Simulation summary

O vacancy (V_O) in an MIM stack of monoclinic HfO<sub>2</sub>(010) with TiN(001) electrodes, 3.7 more O atoms/nm² (6.7 Å from the electrode's outer plane at interface 1, in the monoclinic HfO2, at a site bonded to 3 Hf, 9.4×10¹³ per cm²) was studied in HSE06 hybrid DFT (remark: one site in one model), where its equilibrium defect charge state at the electrode's Fermi level equals 2 e, its defect-to-electrode electron transfer (Bader charge analysis) equals 1.12 and its closest Hf-Hf approach across the vacancy equals 3.78 Å.